RhAl [P213] was studied in DFT (r2SCAN), where its density equals 7.85 g/cm³, its decomposition energy ΔEd (compound minus competing phases) equals 184 meV/atom, its atomization energy per atom equals 5.50 eV atom⁻¹ and its total density of states (TDOS) at EF equals 0.16 per eV per atom. Measurements on RhAl (Pm-3m) find a density of 8.1 g/cm³ (X-ray). the cadmium niobium oxide Cd4Nb2O9 [No. 165] was studied in DFT (r2SCAN), where its density equals 6.64 g/cm³, its decomposition energy ΔEd (compound minus competing phases) equals -4 meV/atom and its atomization energy per atom equals 4.92 eV atom⁻¹.